Simulation summary

| crystal | space group | functional | resistivity times mean free path, ρλ (mean over directions) [10⁻¹⁶ Ω m²] | resistivity times mean free path, ρλ (in the basal plane) [10⁻¹⁶ Ω m²] | resistivity times mean free path, ρλ (along c) [10⁻¹⁶ Ω m²] | Poisson's ratio (Hill average) | longitudinal speed of sound in a polycrystal [km/s] | transverse speed of sound in a polycrystal [km/s] |
|---|---|---|---|---|---|---|---|---|
| Sc₂SbTe | P-6m2 | GGA-PBEsol | 20.93 | 24.34 | 16.35 | 0.254 | 4.711 | 2.705 |
| Ir₃Zn | P4/mmm | GGA-PBEsol | 6.859 | 6.173 | 8.821 | 0.285 | 4.965 | 2.722 |
| TaCo2Cu | P4/mmm | GGA-PBEsol | 35.32 | 33.66 | 39.17 | 0.292 | 5.659 | 3.066 |
| TiHfIr₂ | P4/mmm | GGA-PBEsol | 9.770 | 11.00 | 7.981 | 0.339 | 4.665 | 2.301 |